DFT results

A pair of substitutional Al and P atoms on the Mo sublattice of Mo (space group #229) (108-site cell, d = 5.22 Å (sites 5.23 Å apart), no host neighbours in common) was studied in DFT (r2SCAN), where its d_min(P-Mo) equals 2.71 Å and its offset Δr(P) from the lattice site equals 0.02 Å.